Relaxed structures from a DFT study of Al(C2H5)2(acac) adsorbed on Al-terminated NiAl(100)

They can include metastable forms and reference structures, such as a clean host or a free molecule. Learned potentials proposed many of the starting structures, and made any amorphous part.

A slab (Al73C9H17Ni54O2), relaxed in rev-vdW-DF2 with the first 72 atoms held:
155
Lattice="12.2214 0 0 0 12.2214 0 0 0 27.5" pbc="T T F"
Al 2.037 0 6
Al 6.111 0 6
Al 10.184 0 6
Al 0 2.037 6
Al 4.074 2.037 6
Al 8.148 2.037 6
Al 2.037 4.074 6
Al 6.111 4.074 6
Al 10.184 4.074 6
Al 0 6.111 6
Al 4.074 6.111 6
Al 8.148 6.111 6
Al 2.037 8.148 6
Al 6.111 8.148 6
Al 10.184 8.148 6
Al 0 10.184 6
Al 4.074 10.184 6
Al 8.148 10.184 6
Ni 0 0 7.44
Ni 4.074 0 7.44
Ni 8.148 0 7.44
Ni 2.037 2.037 7.44
Ni 6.111 2.037 7.44
Ni 10.184 2.037 7.44
Ni 0 4.074 7.44
Ni 4.074 4.074 7.44
Ni 8.148 4.074 7.44
Ni 2.037 6.111 7.44
Ni 6.111 6.111 7.44
Ni 10.184 6.111 7.44
Ni 0 8.148 7.44
Ni 4.074 8.148 7.44
Ni 8.148 8.148 7.44
Ni 2.037 10.184 7.44
Ni 6.111 10.184 7.44
Ni 10.184 10.184 7.44
Al 2.037 0 8.881
Al 6.111 0 8.881
Al 10.184 0 8.881
Al 0 2.037 8.881
Al 4.074 2.037 8.881
Al 8.148 2.037 8.881
Al 2.037 4.074 8.881
Al 6.111 4.074 8.881
Al 10.184 4.074 8.881
Al 0 6.111 8.881
Al 4.074 6.111 8.881
Al 8.148 6.111 8.881
Al 2.037 8.148 8.881
Al 6.111 8.148 8.881
Al 10.184 8.148 8.881
Al 0 10.184 8.881
Al 4.074 10.184 8.881
Al 8.148 10.184 8.881
Ni 0 0 10.321
Ni 4.074 0 10.321
Ni 8.148 0 10.321
Ni 2.037 2.037 10.321
Ni 6.111 2.037 10.321
Ni 10.184 2.037 10.321
Ni 0 4.074 10.321
Ni 4.074 4.074 10.321
Ni 8.148 4.074 10.321
Ni 2.037 6.111 10.321
Ni 6.111 6.111 10.321
Ni 10.184 6.111 10.321
Ni 0 8.148 10.321
Ni 4.074 8.148 10.321
Ni 8.148 8.148 10.321
Ni 2.037 10.184 10.321
Ni 6.111 10.184 10.321
Ni 10.184 10.184 10.321
Al 10.186 0.008 11.782
Al 4.059 2.046 11.774
Al 8.128 2.026 11.78
Al 12.217 2.037 11.772
Al 2.042 4.071 11.77
Al 6.098 4.056 11.784
Al 10.174 4.082 11.755
Al -0.001 6.128 11.764
Al 4.08 6.114 11.791
Al 8.157 6.099 11.754
Al 6.105 8.141 11.775
Al 10.202 8.143 11.761
Al 2.051 8.168 11.778
Al 0.024 10.197 11.785
Al 4.071 10.17 11.785
Al 8.146 10.187 11.762
Al 2.024 12.218 11.787
Al 6.118 12.212 11.775
Ni 10.154 2.058 13.211
Ni 8.156 4.08 13.21
Ni 12.187 4.107 13.166
Ni 2.045 6.117 13.217
Ni 6.139 6.084 13.211
Ni 8.183 8.108 13.172
Ni 10.185 10.19 13.184
Ni 4.063 12.213 13.219
Ni 0.006 0.046 13.319
Ni 1.999 2.032 13.302
Ni 6.069 2.001 13.285
Ni 4.06 4.077 13.326
Ni 10.185 6.114 13.274
Ni -0.001 8.147 13.254
Ni 6.122 10.159 13.262
Ni 8.157 12.206 13.317
Ni 4.105 8.162 13.359
Ni 2.085 10.222 13.397
Al 10.183 0.011 14.647
Al 4.043 2.019 14.61
Al 8.136 2.064 14.63
Al 12.157 2.117 14.62
Al 1.969 4.109 14.586
Al 6.139 4.06 14.641
Al 10.177 4.074 14.63
Al 0.004 6.105 14.633
Al 8.149 6.099 14.63
Al 2.022 8.124 14.568
Al 6.194 8.102 14.619
Al 10.189 8.165 14.631
Al 8.183 10.116 14.584
Al 12.18 10.194 14.584
Al 6.118 12.199 14.622
Al 2.027 0.037 14.688
Al 4.105 6.106 14.655
Al 4.157 10.204 14.673
O 2.454 0.211 16.532
O 4.426 10.664 16.493
C 5.394 11.773 16.613
C 3.452 1.242 16.725
H 2.302 8.664 16.659
C 4.778 0.822 16.908
H 1.989 2.791 17.09
H 0.801 9.458 17.158
H 7.023 10.462 17.172
H 5.463 1.591 17.284
C 2.925 2.407 17.526
C 1.842 9.272 17.483
H 3.656 3.228 17.559
Al 2.941 10.93 17.595
C 6.518 11.365 17.551
H 7.269 12.166 17.632
H 2.709 2.085 18.558
H 1.308 7.452 18.595
H 6.128 11.141 18.559
C 1.851 8.399 18.747
H 2.877 8.145 19.057
C 3.311 11.549 19.436
H 4.025 0.168 19.48
H 1.375 8.917 19.593
H 1.49 0.545 19.702
H 3.81 10.722 19.975
H 1.307 11.093 20.231
C 2.02 11.931 20.189
H 2.215 0.015 21.23

A slab (Al73C9H17Ni54O2), relaxed in rev-vdW-DF2 with the first 72 atoms held:
155
Lattice="12.2214 0 0 0 12.2214 0 0 0 27.5" pbc="T T F"
Al 2.037 0 6
Al 6.111 0 6
Al 10.184 0 6
Al 0 2.037 6
Al 4.074 2.037 6
Al 8.148 2.037 6
Al 2.037 4.074 6
Al 6.111 4.074 6
Al 10.184 4.074 6
Al 0 6.111 6
Al 4.074 6.111 6
Al 8.148 6.111 6
Al 2.037 8.148 6
Al 6.111 8.148 6
Al 10.184 8.148 6
Al 0 10.184 6
Al 4.074 10.184 6
Al 8.148 10.184 6
Ni 0 0 7.44
Ni 4.074 0 7.44
Ni 8.148 0 7.44
Ni 2.037 2.037 7.44
Ni 6.111 2.037 7.44
Ni 10.184 2.037 7.44
Ni 0 4.074 7.44
Ni 4.074 4.074 7.44
Ni 8.148 4.074 7.44
Ni 2.037 6.111 7.44
Ni 6.111 6.111 7.44
Ni 10.184 6.111 7.44
Ni 0 8.148 7.44
Ni 4.074 8.148 7.44
Ni 8.148 8.148 7.44
Ni 2.037 10.184 7.44
Ni 6.111 10.184 7.44
Ni 10.184 10.184 7.44
Al 2.037 0 8.881
Al 6.111 0 8.881
Al 10.184 0 8.881
Al 0 2.037 8.881
Al 4.074 2.037 8.881
Al 8.148 2.037 8.881
Al 2.037 4.074 8.881
Al 6.111 4.074 8.881
Al 10.184 4.074 8.881
Al 0 6.111 8.881
Al 4.074 6.111 8.881
Al 8.148 6.111 8.881
Al 2.037 8.148 8.881
Al 6.111 8.148 8.881
Al 10.184 8.148 8.881
Al 0 10.184 8.881
Al 4.074 10.184 8.881
Al 8.148 10.184 8.881
Ni 0 0 10.321
Ni 4.074 0 10.321
Ni 8.148 0 10.321
Ni 2.037 2.037 10.321
Ni 6.111 2.037 10.321
Ni 10.184 2.037 10.321
Ni 0 4.074 10.321
Ni 4.074 4.074 10.321
Ni 8.148 4.074 10.321
Ni 2.037 6.111 10.321
Ni 6.111 6.111 10.321
Ni 10.184 6.111 10.321
Ni 0 8.148 10.321
Ni 4.074 8.148 10.321
Ni 8.148 8.148 10.321
Ni 2.037 10.184 10.321
Ni 6.111 10.184 10.321
Ni 10.184 10.184 10.321
Al 6.114 0.006 11.791
Al 4.056 2.024 11.784
Al 8.141 2.032 11.775
Al 12.212 2.045 11.775
Al 2.026 4.054 11.781
Al 6.099 4.083 11.754
Al 10.187 4.072 11.762
Al 0.008 6.113 11.782
Al 4.082 6.1 11.755
Al 8.143 6.128 11.761
Al 2.037 8.143 11.772
Al 6.128 8.146 11.764
Al 10.198 8.172 11.785
Al 4.071 10.189 11.77
Al 8.168 10.198 11.778
Al 12.218 10.172 11.787
Al 2.046 12.207 11.775
Al 10.17 12.219 11.785
Ni 6.084 2.065 13.211
Ni 4.08 4.081 13.209
Ni 8.108 4.108 13.172
Ni 2.059 6.081 13.212
Ni 10.19 6.113 13.184
Ni 4.107 8.112 13.166
Ni 6.116 10.192 13.215
Ni 12.212 12.212 13.219
Ni 2.001 1.994 13.284
Ni 10.158 2.048 13.264
Ni 12.206 4.084 13.318
Ni 6.114 6.111 13.275
Ni 8.148 8.146 13.255
Ni 0.046 8.155 13.321
Ni 2.032 10.147 13.298
Ni 4.077 12.207 13.328
Ni 8.162 0.032 13.358
Ni 10.223 10.233 13.398
Al 12.199 2.045 14.62
Al 4.06 2.065 14.641
Al 8.1 2.12 14.619
Al 2.065 4.062 14.63
Al 6.099 4.075 14.63
Al 10.116 4.11 14.584
Al 0.011 6.111 14.648
Al 4.075 6.102 14.63
Al 8.166 6.115 14.631
Al 2.119 8.085 14.62
Al 10.194 8.108 14.585
Al 6.106 8.152 14.633
Al 4.108 10.115 14.586
Al 8.123 10.17 14.568
Al 2.019 12.19 14.612
Al 6.106 0.03 14.655
Al 10.203 0.083 14.675
Al 0.039 10.177 14.688
O 10.661 0.351 16.497
O 0.222 10.613 16.527
C 11.763 1.323 16.621
H 8.688 10.416 16.667
C 1.254 11.621 16.706
C 0.816 0.722 16.907
H 2.806 10.166 17.092
H 10.443 2.952 17.16
H 9.488 8.932 17.196
H 1.579 1.413 17.283
C 11.346 2.452 17.547
C 9.297 9.978 17.502
C 2.416 11.104 17.52
H 3.236 11.838 17.549
H 12.144 3.206 17.628
Al 10.947 11.089 17.6
H 11.118 2.066 18.556
H 7.479 9.458 18.623
H 2.093 10.894 18.553
C 8.424 10.009 18.765
H 8.163 11.039 19.053
C 11.569 11.481 19.437
H 0.184 12.2 19.472
H 8.943 9.553 19.62
H 0.575 9.671 19.724
H 10.74 11.981 19.972
C 11.96 10.201 20.205
H 11.125 9.484 20.256
H 0.043 10.411 21.243

A slab (Al73C9H17Ni54O2), relaxed in rev-vdW-DF2 with the first 72 atoms held:
155
Lattice="12.2214 0 0 0 12.2214 0 0 0 27.5" pbc="T T F"
Al 2.037 0 6
Al 6.111 0 6
Al 10.184 0 6
Al 0 2.037 6
Al 4.074 2.037 6
Al 8.148 2.037 6
Al 2.037 4.074 6
Al 6.111 4.074 6
Al 10.184 4.074 6
Al 0 6.111 6
Al 4.074 6.111 6
Al 8.148 6.111 6
Al 2.037 8.148 6
Al 6.111 8.148 6
Al 10.184 8.148 6
Al 0 10.184 6
Al 4.074 10.184 6
Al 8.148 10.184 6
Ni 0 0 7.44
Ni 4.074 0 7.44
Ni 8.148 0 7.44
Ni 2.037 2.037 7.44
Ni 6.111 2.037 7.44
Ni 10.184 2.037 7.44
Ni 0 4.074 7.44
Ni 4.074 4.074 7.44
Ni 8.148 4.074 7.44
Ni 2.037 6.111 7.44
Ni 6.111 6.111 7.44
Ni 10.184 6.111 7.44
Ni 0 8.148 7.44
Ni 4.074 8.148 7.44
Ni 8.148 8.148 7.44
Ni 2.037 10.184 7.44
Ni 6.111 10.184 7.44
Ni 10.184 10.184 7.44
Al 2.037 0 8.881
Al 6.111 0 8.881
Al 10.184 0 8.881
Al 0 2.037 8.881
Al 4.074 2.037 8.881
Al 8.148 2.037 8.881
Al 2.037 4.074 8.881
Al 6.111 4.074 8.881
Al 10.184 4.074 8.881
Al 0 6.111 8.881
Al 4.074 6.111 8.881
Al 8.148 6.111 8.881
Al 2.037 8.148 8.881
Al 6.111 8.148 8.881
Al 10.184 8.148 8.881
Al 0 10.184 8.881
Al 4.074 10.184 8.881
Al 8.148 10.184 8.881
Ni 0 0 10.321
Ni 4.074 0 10.321
Ni 8.148 0 10.321
Ni 2.037 2.037 10.321
Ni 6.111 2.037 10.321
Ni 10.184 2.037 10.321
Ni 0 4.074 10.321
Ni 4.074 4.074 10.321
Ni 8.148 4.074 10.321
Ni 2.037 6.111 10.321
Ni 6.111 6.111 10.321
Ni 10.184 6.111 10.321
Ni 0 8.148 10.321
Ni 4.074 8.148 10.321
Ni 8.148 8.148 10.321
Ni 2.037 10.184 10.321
Ni 6.111 10.184 10.321
Ni 10.184 10.184 10.321
Al 2.032 0.006 11.791
Al 10.2 -0.001 11.787
Al 0.006 2.028 11.774
Al 4.09 2.026 11.784
Al 8.158 2.043 11.774
Al 2.05 4.081 11.753
Al 6.119 4.053 11.78
Al 10.18 4.077 11.765
Al 0.001 6.13 11.761
Al 4.064 6.1 11.753
Al 8.143 6.115 11.785
Al 2.02 8.145 11.763
Al 6.114 8.144 11.773
Al 10.173 8.172 11.784
Al 4.079 10.189 11.768
Al 8.152 10.171 11.79
Al 12.199 10.198 11.785
Al 6.103 12.206 11.775
Ni 0.038 4.101 13.149
Ni 2.06 2.061 13.219
Ni 4.063 4.087 13.217
Ni 6.083 6.082 13.2
Ni 10.178 6.122 13.216
Ni 4.044 8.113 13.167
Ni 2.034 10.187 13.203
Ni 8.159 12.211 13.223
Ni 6.147 1.992 13.279
Ni 10.212 2.05 13.271
Ni 8.162 4.079 13.308
Ni 2.038 6.111 13.27
Ni 0.007 8.14 13.265
Ni 8.102 8.157 13.335
Ni 6.115 10.145 13.301
Ni 4.069 12.208 13.324
Ni 12.204 0.037 13.369
Ni 10.142 10.252 13.399
Al 8.167 2.044 14.616
Al 0.046 2.131 14.623
Al 4.089 2.066 14.637
Al 2.04 4.076 14.631
Al 6.084 4.063 14.628
Al 10.254 4.111 14.585
Al 4.075 6.105 14.632
Al 8.121 6.102 14.645
Al 12.216 6.097 14.623
Al 6.03 8.082 14.626
Al 10.18 8.133 14.566
Al 2.045 8.154 14.635
Al 4.037 10.118 14.584
Al 0.029 10.175 14.578
Al 6.124 12.191 14.613
Al 2.043 0.02 14.652
Al 10.169 0.086 14.693
Al 8.104 10.184 14.698
O 9.704 0.358 16.51
O 7.911 10.63 16.533
C 8.602 1.333 16.621
C 6.879 11.64 16.701
H 11.568 9.945 16.777
C 7.324 0.741 16.902
H 9.925 2.964 17.147
H 5.316 10.198 17.093
H 10 7.958 17.245
H 6.563 1.437 17.273
C 9.014 2.477 17.531
C 5.725 11.123 17.528
H 8.219 3.237 17.587
Al 9.381 11.117 17.636
H 4.916 11.867 17.587
C 10.94 9.899 17.696
C 10.626 8.435 18.026
H 11.531 7.814 18.129
H 9.227 2.111 18.55
H 11.6 10.316 18.481
H 6.071 10.893 18.55
H 10.055 8.349 18.965
H 7.967 0.175 19.44
C 8.734 11.603 19.446
H 8.216 10.714 19.856
H 10.434 0.653 20.045
C 9.871 11.998 20.408
H 10.601 11.183 20.53
H 9.5 0.029 21.415
